compound  space group  system  theory  remark  surface formation energy [J m-2]
CaCuSb  P63/mmc  (11-20) surface, 4.4 Å film  GAM  -  0.59
Mn3Si  Pmmn  (001) surface, 4.2 Å film  HISS  doubtful: it includes the strain energy of another functional's geometry  0.82
Pd3Se4  C2/m  (110) facet, thickness t = 10.9 Å  r²SCAN+D3(BJ)  -  0.74
LuAuIn  P-62m  (10-10) facet, thickness t = 20.0 Å  vdW-DF2  doubtful: it includes the strain energy of another functional's geometry  0.75
Al2B2N3As  Cm  (010) facet, thickness t = 4.0 Å  PET-OMAD-S (machine-learned potential)  doubtful: a label or description may not fit the structure that was computed  1.06
Sc5Sb4S  I4/mmm  (110) facet, thickness t = 11.4 Å  SOGGA  doubtful: it includes the strain energy of another functional's geometry  0.60
NbW6Mo5  Immm  (001) surface, 20.1 Å film  HISS  doubtful: it includes the strain energy of another functional's geometry  3.86
ScPd4As2  P4_2/mnm  (001) facet, thickness t = 4.0 Å  DFT-LDA  doubtful: it includes the strain energy of another functional's geometry  1.45
CdHgSSe  P3m1  (11-20) facet, thickness t = 6.3 Å  r²SCAN  -  0.28
KNa2VSe4  I-42m  (100) facet, thickness t = 3.7 Å  HSE  -  0.23
RuRhAlSi  F-43m  (110) surface, 6.2 Å film  r²SCAN  -  1.80
MgHg2Te3  Imm2  (010) facet, thickness t = 13.8 Å  PBEsol+D3(BJ)  doubtful: it includes the strain energy of another functional's geometry  0.42